F bound to the Mo vacancy in orthorhombic dimolybdenum carbide (Mo2C) [#60] (F with 3 Mo and 1 C neighbors) was studied in PBEsol on rescaled r2SCAN geometries (remark: not checked against measurements), where its binding energy of interstitial fluorine to the vacancy excluding ZPE (positive for attraction) equals 2.45 eV and its F–vacancy binding energy (relative to interstitial F, positive for attraction, with r2SCAN ZPE correction) equals 2.45 eV.